First-principles data

intermetallic MgAu2Al in P63/mmc, neutral magnesium self-interstitial (Mg(i)), 32-atom cell, from the pure elements by PBE (remark: doubtful) -> defect formation enthalpy ΔHf 0.55 eV
Sn2GeSiO8 in Cmm2, neutral O interstitial, 24-atom cell, from the pure elements by TPSS (remark: doubtful: it includes the strain energy of another functional's geometry) -> defect formation enthalpy ΔHf 2.69 eV
Mg2SnSiN4 in I-4, (100) surface, 4.7 Å film by HSE06@PBE -> EA 3.53 eV
SrCaCd4Sb4 (strontium calcium cadmium antimonide) in C2/m, (010) surface plane, 4.7 Å film by r2SCAN -> EA 3.13 eV